Simulation summary

1. Ba2CeSbO6 [C2/m], temp. 300 K: r²SCAN+U κ_L 1.7 W m⁻¹ K⁻¹, isotopically pure lattice thermal conductivity 1.7 W m⁻¹ K⁻¹, phonon thermal conductivity for a grain size of 100 nm 1.6 W m⁻¹ K⁻¹, lattice contribution to the thermal diffusivity 0.80 mm²/s, isochoric heat capacity per unit volume 2.17 MJ/(m³ K), heat-capacity-weighted anharmonic linewidth-to-frequency ratio in percent 3.8
2. columbite-type magnesium metavanadate [Pbcn]: r2SCAN meta-GGA total (electronic + ionic) dielectric constant 22.3